Simulation summary

r²SCAN+rVV10 with HSE06 band edges gives a Mg₃P₂(110)/B₆P(101̄1) heterostructure a valence band discontinuity ΔEv (positive if higher in the film) of -0.527 eV and a conduction band discontinuity ΔEc (positive if higher in the film) of -1.50 eV.
r²SCAN+rVV10 with HSE06 band edges predicts that a Xe(100)/CaH₂(100) heterostructure has a valence band discontinuity ΔEv (positive if higher in the film) of -2.22 eV and a conduction band discontinuity ΔEc (positive if higher in the film) of 0.622 eV.
r²SCAN+rVV10 with HSE06 band edges gives a CdAs₂(100)/WS₂(0001) heterostructure a valence band discontinuity ΔEv (positive if higher in the film) of 1.01 eV and a conduction band discontinuity ΔEc (positive if higher in the film) of 0.415 eV.
r²SCAN+rVV10 with HSE06 band edges gives a Sb₂Se₃(101)/Cu₂GeSe₃(010) heterostructure a valence band discontinuity ΔEv (positive if higher in the film) of -0.815 eV and a conduction band discontinuity ΔEc (positive if higher in the film) of 0.0431 eV.
r²SCAN+rVV10 with HSE06 band edges gives a Ga₇Te₁₀(011̄2)/LaScO₃(001) heterostructure a valence band discontinuity ΔEv (positive if higher in the film) of 1.67 eV and a conduction band discontinuity ΔEc (positive if higher in the film) of -2.69 eV.
r²SCAN+rVV10 with HSE06 band edges gives a PtS(112)/Si(100) heterostructure, coincidence cell 3 a valence band discontinuity ΔEv (positive if higher in the film) of -0.0680 eV and a conduction band discontinuity ΔEc (positive if higher in the film) of 0.383 eV.
r²SCAN+rVV10 with HSE06 band edges gives a RbO(001)/Cu₂GeS₃(010) heterostructure a valence band discontinuity ΔEv (positive if higher in the film) of -0.221 eV and a conduction band discontinuity ΔEc (positive if higher in the film) of 2.05 eV.
r²SCAN+rVV10 with HSE06 band edges predicts that an InP(100)/PtS₂(0001) heterostructure has a valence band discontinuity ΔEv (positive if higher in the film) of 0.611 eV and a conduction band discontinuity ΔEc (positive if higher in the film) of 0.793 eV.